We ran ωB97M-V//ωB97X-D3(BJ) on the reaction SiCl3(NH2)⁺(g) → SiCl3⁺(g) + NH2(g) (remark: not checked against measurements) and found that its dissociation energy at 0 K is 2.46 eV.